Computed values

ordered In$_{0.5}$Al$_{0.5}$P (P$\bar{4}$m2, no. 115), bismuth atom occupying an aluminum lattice site by r²SCAN -> Bader charge of the Bi atom in charge state +2 0.83 e, Bader charge of the Bi atom in charge state +1 0.85 e, Bader charge of the Bi atom in charge state 0 0.87 e
MgZn3Se4 (P-43m), Bi on Zn's site, an ordered alloy by r²SCAN -> Bader charge of the Bi atom in charge state +1 1.12 e